PBE+D3(BJ) predicts that a neutral missing Mg atom (VMg) in cubic Laves phase Zn2Mg (supercell size: 24 atoms, chemical potential limit: Mg-rich) (remark: doubtful: it includes the strain energy of another functional's geometry) has a formation energy E_f of 1.35 eV.
optB88-vdW predicts that a neutral missing Ag atom (VAg) (next to 4 Ag and 8 Au) in tetragonal Au5Ag3 (space group I4/mmm) (supercell size: 32 atoms, chemical potential limit: Au-rich) (remark: doubtful: it includes the strain energy of another functional's geometry) has a formation energy E_f of 0.68 eV.
PBEsol gives a neutral missing Al atom (VAl) in trigonal Al2Ta3Zr3C4 (space group P-3m1) (36-atom host supercell, chemical potentials taken from the elemental phases) a formation energy E_f of 3.52 eV.
MACE-MPA-0+D3(BJ) (machine-learned potential) gives neutral interstitial Ga (Ga_i) in trigonal ordered GaSe0.625S0.375 (space group P3m1) (48-atom host supercell, chemical potentials taken from the elemental phases) a formation energy E_f of 0.69 eV.
MACE-MPA-0+D3(BJ) (machine-learned potential) gives a neutral missing O atom (VO) (next to 6 Mg) in rhombohedral ordered Mg0.5Zn0.5O (space group R-3m) (32-atom host supercell, chemical potentials taken from the elemental phases) a formation energy E_f of 7.39 eV.
PBE gives a neutral Pb-on-S antisite in galena (PbS) (space group Fm-3m) (32-atom cell, Pb-rich) (remark: doubtful) a formation energy E_f of 1.86 eV.
PBE gives neutral antisite B on the Cu sublattice in CuBS2 (space group I-42d, no. 122) (32-atom cell, from the pure elements) (remark: doubtful: it includes the strain energy of another functional's geometry) a formation energy E_f of 3.86 eV.
PBE predicts that neutral Cu in an interstitial position (Cu_i) in rhombohedral AlIn5N6 (space group R3) (24-atom host supercell, chemical potentials taken from the elemental phases) (remark: doubtful: it includes the strain energy of another functional's geometry) has a formation energy E_f of 3.67 eV.
PBE gives a neutral missing O atom (VO) (site 2 of 6) in monoclinic ordered In0.5Ga1.5O3 (space group Cm) (30-atom host supercell, chemical potentials taken from the elemental phases) a formation energy E_f of 4.04 eV.
PET-OMat-S (machine-learned potential) gives a neutral missing Cl atom (VCl) in rhombohedral K2O6BrCl (space group R3m) (70-atom host supercell, chemical potentials taken from the elemental phases) (remark: doubtful: it relaxed to a cell whose proportions differ from the given one's by over 8%) a formation energy E_f of 1.60 eV.
SevenNet-0+D3(BJ) (machine-learned potential) gives neutral Mg on the Si site (MgSi) in trigonal Al2MgSiO6 (space group P-3m1) (40-atom host supercell, chemical potentials taken from the elemental phases) a formation energy E_f of 2.45 eV.
PET-OMAD-S (machine-learned potential) gives a neutral missing Hg atom (VHg) (site 2 of 4) in orthorhombic ordered Cd0.25Hg0.75Te (space group Pmm2) (32-atom host supercell, chemical potentials taken from the elemental phases) a formation energy E_f of 1.63 eV.